Calculated properties

PrSF (P4/nmm) | r2SCAN meta-GGA | formation energy per atom -3.4 eV per atom